Rb2GeBr6 in Fm-3m, #225 was studied in HSE, where its calculated band gap equals 1.60 eV.
Within r²SCAN+U, TiTa3(PO4)6 in P1, #1 is found to have a calculated band gap of 1.19 eV.
BaSi7N10 in Pc, #7 was studied in HSE, where its calculated band gap equals 5.27 eV.
BaSrCuO3 in Imm2, #44 was studied in HSE, where its calculated band gap equals 2.87 eV.
Within r²SCAN, CeAg2UO2Se2 in P4mm is found to have a calculated band gap of 0.00 eV.
Within HSE, NaTiSe2 in R-3m, #166 is found to have a calculated band gap of 1.86 eV.
Within HSE, US2O9 in P-1, #2 is found to have a calculated band gap of 4.65 eV.
Within r²SCAN+rVV10, Ba2CaGaTe5 in Cmc21, #36 is found to have a calculated band gap of 0.22 eV.